a-InZnO (In:Zn = 1:3), O atom (neighbours Zn at 1.95 Å (which has 3 O), Zn at 1.98 Å (4 O), In at 2.09 Å (5 O), In at 2.13 Å (6 O); 2.78 Å from the defect) at an O vacancy (charge 0; the missing O was bonded to 2 In and 2 Zn; nearest metals Zn at 1.6 Å, In at 2.0 Å, Zn at 2.2 Å, In at 2.6 Å and Zn at 2.7 Å), spectrum broadened by 1 eV, photon energies calibrated using the experimental ZnO peak | r2SCAN with a full core hole (remark: not checked against measurements; a learned potential made the glass; it may ionize in a larger cell) | σ_peak (O K-edge absorption, 1st of 2 peaks) 0.76 Mb | maximum cross-section σ_max of O K-edge absorption peak 2 of 2 1.11 Mb
a-GaZnO (Ga:Zn = 2:1), Zn atom (bonded to 4 O; 3.25 Å from the defect) at interstitial H (charge +1; as a hydroxyl; nearest metals Ga at 2.4 Å, Ga at 2.5 Å, Zn at 2.8 Å, Zn at 2.9 Å and Zn at 3.3 Å) | r²SCAN (remark: not checked against measurements; a learned potential made the glass; includes a lasting rearrangement of the glass; without the cell's charged background, about 0.2 eV higher per unit of positive charge; with the core hole its sign may differ) | initial-state Zn 1s core-level binding energy shift relative to the Zn average in the defect-free film -0.13 eV | Zn 1s binding energy shift without final-state effects, relative to the same atom in the absence of the defect 0.12 eV
free pair of neutral cobalt and krypton atoms, lowest electronic state identified | scalar-relativistic r2SCAN | HOMO eigenvalue at an interatomic distance of 0.6 Å -2.45 eV | HOMO eigenvalue at an interatomic distance of 0.7 Å -2.32 eV | HOMO eigenvalue at an interatomic distance of 0.8 Å -3.97 eV | HOMO eigenvalue at an interatomic distance of 0.9 Å -5.03 eV | HOMO eigenvalue at an interatomic distance of 1 Å -5.74 eV | HOMO eigenvalue at an interatomic distance of 1.1 Å -5.28 eV
amorphous WO3 with 4.1 OH per nm² (a model of tungsten's native oxide), reaction O-H* + MoO2Cl2 → O-MoOCl2(OH)*, 1.46 nm² cell | r2SCAN+rVV10 (remark: this method missed its lab check on barriers; one patch of a glass that a learned potential made) | transition-state energy relative to the adsorbed state 0.30 eV | transition-state energy relative to the separated reactants -0.46 eV